First-principles data

DFT (r2SCAN) gives HfC (Fm-3m) (in tension along [111], other stresses relaxed) a volume strain εV in tension at ε = 1% of 0.6 %, a volume strain εV in tension at ε = 2.5% of 1.5 %, a volume strain εV in tension at ε = 5% of 3.2 %, a volume strain εV in tension at ε = 7.5% of 4.9 %, a volume strain εV in tension at ε = 10% of 6.7 % and a volume strain εV in tension at ε = 12.5% of 8.5 %.
HSE06 (relaxed in HSE06) gives H in an interstitial position in amorphous In-Ga-Sn-Zn oxide (In:Ga:Sn:Zn = 2:1:1:2) (remark: a learned potential made the glass; not checked against measurements; in r2SCAN it would probably ionise first at some sites) a spread (1σ) over sites in the smallest single-hop diffusion barrier of H among the cations, charge state -1 of 0.27 eV.
ωB97M-V//ωB97X-D3(BJ) predicts that the gas-phase formation of MoH2F4 and AlH2F from MoHF5 and AlH3 via ligand exchange (remark: not checked against measurements; a species has a lower, rearranged form) has an enthalpy of reaction at 298 K of -141.5 kJ mol⁻¹, a molar Gibbs energy change on reaction at 100 °C and a pressure of 1 bar of -148.2 kJ mol⁻¹, a molar Gibbs energy change on reaction at 200 °C and a pressure of 1 bar of -150.0 kJ mol⁻¹, a molar Gibbs energy change on reaction at 300 °C and a pressure of 1 bar of -151.9 kJ mol⁻¹ and a molar Gibbs energy change on reaction at 400 °C and a pressure of 1 bar of -153.8 kJ mol⁻¹.
DFT-PBEsol gives the band of the Si-O stretch of OH bonded to Si (mixed with the motion of the slab's own bonds; bend of OH bonded to Ge; 6 modes per cell) at the reacting site before the step Ge-O-H* + HfCl4 → Ge-O-HfCl3* + HCl (earlier: GeCl4 binds at O-H and loses Cl as HCl, then H2O replaces the grafted group's Cl with OH, releasing HCl (three times)) on low-cristobalite SiO2(101) (single-silanol coverage: 4.9 nm⁻²) (1.6 nm² cell) a mean bond length ⟨r⟩ of the stretching bonds of 1.637 Å.
DFT (r2SCAN) gives an O atom (bonded to 1 In and 2 Ga; 3.94 Å from the defect) at interstitial H (charge -1; as H on metal; nearest metals Ga at 1.5 Å, In at 2.3 Å, Ga at 3.4 Å, Ga at 3.7 Å and Zn at 3.8 Å) in a-In–Ga–Zn–O with cation ratio In:Ga:Zn = 3:2:1 (remark: not checked against measurements; a learned potential made the glass; usually not the lowest form at this charge; includes a lasting rearrangement of the glass; without the cell's charged background, about 0.2 eV higher per unit of positive charge; with the core hole its sign may differ) an initial-state O 1s core-level shift (CLS) from the mean O binding energy in the defect-free film of -0.08 eV and an O 1s binding energy shift without final-state effects, relative to the same atom in the absence of the defect of -0.03 eV.
DFT (r2SCAN) predicts that an O atom (bonded to 1 In and 3 Zn; 2.91 Å from the defect) at interstitial H (charge -1; as H on metal; nearest metals Zn at 1.6 Å, In at 2.0 Å, Zn at 2.7 Å, Zn at 2.8 Å and Zn at 3.1 Å) in a-In–Ga–Zn–O with cation ratio In:Ga:Zn = 4:2:3 (remark: such values missed their lab check; a learned potential made the glass; usually not the lowest form at this charge; includes a lasting rearrangement of the glass) has a ¹⁷O C_Q of 1.56 MHz and a quadrupolar asymmetry parameter ηQ of 0.58.
hybrid DFT (HSE06) predicts that Sc on La's site in hexagonal La2O3 (P-3m1) (net spin 1 μB at charge +1 and 0 μB at charge 0) (remark: such values missed their lab check) has an effective phonon energy ħΩ in charge state +1, along the +1/0 configuration coordinate of 22 meV, a ΔE_rel at q = 0, initial geometry q = +1 of 1.10 eV, a dimensionless Huang–Rhys coupling constant S for the defect relaxing in charge state 0 from its charge +1 geometry of 37, an effective phonon energy ħΩ in charge state 0, along the +1/0 configuration coordinate of 24 meV and a PL band width W(0 K) for electron capture by the +1 state of 0.46 eV.
PBEsol on HSE06 geometries gives Os_Al in 2H-AlN (charge +3, spin 1, about C3v symmetry, nucleus: N with 4 Al at 1.86 to 1.91 Å, 3.7 Å from the atom with the most spin, mean of 6 alike) an a_iso(¹⁴N) of 0.70 MHz, a nitrogen-14 anisotropic hyperfine parameter (A∥ − a)/2 of 0.29 MHz, a ¹⁴N NQCC of 0.12 MHz and a Voronoi spin population of the atom of 0.011 electrons.